Calculated properties

amorphous In-Ga mixed oxide with a molar In-to-Ga ratio of 1:2, O atom (bonded to 1 In and 2 Ga; 3.28 Å from the defect) at an O vacancy holding one H (charge -1; as H on metal; the missing O was bonded to 3 Ga; nearest metals Ga at 1.6 Å, Ga at 2.1 Å, Ga at 2.9 Å, In at 3.1 Å and In at 3.4 Å)
functional: LAK on r2SCAN geometries
remark: such values missed their lab check; a learned potential made the glass; metals trap two of the electrons, and in HSE06 such forms are almost never as stable as charge +1; includes a lasting rearrangement of the glass
nuclear quadrupole coupling constant C_Q of ¹⁷O: 3.82 MHz

amorphous In-Ga mixed oxide with a molar In-to-Ga ratio of 1:1, O atom (bonded to 2 In and 1 Ga; 3.59 Å from the defect) at an O vacancy (charge +2; the missing O was bonded to 1 In and 2 Ga; nearest metals Ga at 1.9 Å, Ga at 2.1 Å, In at 2.4 Å, In at 3.4 Å and In at 3.6 Å)
functional: r2SCAN
remark: such values missed their lab check; a learned potential made the glass
nuclear quadrupole coupling constant C_Q of ¹⁷O: 5.11 MHz
asymmetry parameter η of the electric field gradient tensor: 0.54

amorphous Ga-Zn mixed oxide with a molar Ga-to-Zn ratio of 5:1, O atom (bonded to 2 Ga and 1 Zn; 3.11 Å from the defect) at interstitial H (charge -1; as H on metal; nearest metals Ga at 1.6 Å, Ga at 2.3 Å, Ga at 2.6 Å, Ga at 3.0 Å and Ga at 3.2 Å)
functional: HSE06 on r2SCAN geometries
remark: such values missed their lab check; a learned potential made the glass; usually not the lowest form at this charge
nuclear quadrupole coupling constant C_Q of ¹⁷O: 4.34 MHz

amorphous In-Ga oxide (In:Ga = 2:1), O atom (bonded to 2 In and 1 Ga; 2.54 Å from the defect) at an O vacancy holding one H (charge +1; as H on metal; the missing O was bonded to 1 In and 2 Ga; nearest metals In at 1.6 Å, Ga at 1.9 Å, Ga at 3.2 Å, In at 3.2 Å and Ga at 3.3 Å)
functional: r2SCAN
remark: such values missed their lab check; a learned potential made the glass; includes a lasting rearrangement of the glass
nuclear quadrupole coupling constant C_Q of ¹⁷O: 5.50 MHz
asymmetry parameter η of the electric field gradient tensor: 0.40

amorphous In-Ga-Zn oxide (In:Ga:Zn = 5:1:6), O atom (bonded to 1 In, 1 Ga and 1 Zn at 1.84 to 2.15 Å), defect-free, quenched sample 6
functional: r2SCAN with semicore states
remark: such values missed their lab check; a learned potential made the glass
nuclear quadrupole coupling constant C_Q of ¹⁷O: 3.05 MHz

amorphous 2:3:1 indium-gallium-zinc oxide, O atom (bonded to 1 In and 2 Ga; 3.21 Å from the defect) at an O vacancy (charge 0; the missing O was bonded to 1 In and 2 Ga; nearest metals In at 1.3 Å, Ga at 1.8 Å, Ga at 2.4 Å, In at 3.3 Å and Zn at 3.5 Å)
functional: LAK on r2SCAN geometries
remark: such values missed their lab check; a learned potential made the glass
nuclear quadrupole coupling constant C_Q of ¹⁷O: 4.09 MHz

amorphous 4:2:3 indium-gallium-zinc oxide, O atom (bonded to 4 In; 2.38 Å from the defect) at an O vacancy holding one H (charge -1; as H on metal; the missing O was bonded to 3 In and 1 Zn; nearest metals In at 2.0 Å, In at 2.0 Å, Zn at 2.3 Å, In at 2.7 Å and Zn at 3.2 Å)
functional: LAK on r2SCAN geometries
remark: such values missed their lab check; a learned potential made the glass; it may ionize in a larger cell; metals trap two of the electrons, and in HSE06 such forms are almost never as stable as charge +1
nuclear quadrupole coupling constant C_Q of ¹⁷O: -4.24 MHz

amorphous 1:3:2 indium-gallium-zinc oxide, O atom (bonded to 2 Ga and 1 Zn; 3.11 Å from the defect) at an O vacancy with one H 3.9 Å away (charge -1; as H on metal; the missing O was bonded to 1 Ga and 3 Zn; the metals nearest to the vacant site are Ga at 1.6 Å, Zn at 1.6 Å, Ga at 2.0 Å, Ga at 3.2 Å and Ga at 3.3 Å)
functional: r2SCAN
remark: such values missed their lab check; a learned potential made the glass; it may ionize in a larger cell; metals trap two of the electrons, and in HSE06 such forms are almost never as stable as charge +1
nuclear quadrupole coupling constant C_Q of ¹⁷O: -3.57 MHz
asymmetry parameter η of the electric field gradient tensor: 0.57